| Formula | Symmetry | Method | Remark | Lowest optical phonon at the zone centre (negative if imaginary) [cm⁻¹] |
|---|---|---|---|---|
| Pd3Al | I4/mcm | PET-OMat-S (machine-learned potential) | - | 60.75 |
| Hf1 Mo8 Nb2 | #12 | MACE-MPA-0 (machine-learned potential) | - | 103.3 |
| Se3 Sn2 Sr1 | #26 | PET-OMAD-S (machine-learned potential) | - | 27.02 |
| Ru2PtCuAl2 | Cmmm | DFT-PBEsol | - | 82.17 |
| AgCd2AlS4 | I-42m | DFT-PBEsol | - | 42.54 |
| Al6 Ge2 Rh1 | #189 | DFT-PBEsol | - | 86.03 |
| N6 Sc1 Y2 Zr3 | #12 | PET-OMat-S (machine-learned potential) | - | 156.3 |
| Cd3 Pb1 Se2 Te2 | #38 | DFT-PBEsol | - | 22.03 |
| Ag1 Cu6 | #71 | DFT-PBEsol | - | 70.49 |
| Au5Ag6Ga | Immm | MACE-MPA-0 (machine-learned potential) | - | 42.64 |
| In2GaAlSe6 | C2/c | DFT-PBEsol | - | 28.73 |
| N1 Ni1 Si1 Sr1 | #129 | SevenNet-0 (machine-learned potential) | doubtful: it relaxed to a cell whose proportions differ from the given one's by over 8% | 92.38 |
| Cu4 Ni3 | #12 | DFT-PBEsol | - | 35.67 |
| Pb4 Sn1 Te5 | #71 | SevenNet-l3i5 (machine-learned potential) | - | -33.18 |
| CdHg2SSe2 | Cmc21 | Stillinger-Weber (force field) | - | 55.01 |
| Ir1 O4 W1 | #65 | PET-OMat-S (machine-learned potential) | doubtful: it relaxed to a cell whose proportions differ from the given one's by over 8% | 134.9 |